Calculated properties

germanium, complex of a single vacancy and a carbon substitutional (V$_\text{Ge}$–C$_\text{Ge}$), at the measured lattice, charge -1, spin 1/2, about Cs symmetry, nucleus: Ge with 4 Ge at 2.45 to 2.46 Å, 5.81 Å from the atom with the most spin
functional: DD-PBE0 on HSE06 geometries
remark: sensitive to the k-mesh; the isotropic part lacks core polarization
isotropic ⁷³Ge hyperfine coupling a: -2.79 MHz
axial ⁷³Ge hyperfine coupling b (A∥ = a + 2b): -0.68 MHz

zinc-blende SiGe, manganese interstitial defect (Mn$_\text{i}$), an ordered alloy, charge 0, spin 3/2, about C3v symmetry, nucleus: Ge with 4 Si at 2.40 to 2.48 Å and 1 Mn at 2.77 Å, 2.77 Å from the atom with the most spin, mean of 3 alike
functional: r²SCAN on HSE06 geometries
remark: the ground state is unsure; the isotropic part lacks core polarization
isotropic ⁷³Ge hyperfine coupling a: -2.82 MHz
axial ⁷³Ge hyperfine coupling b (A∥ = a + 2b): -0.73 MHz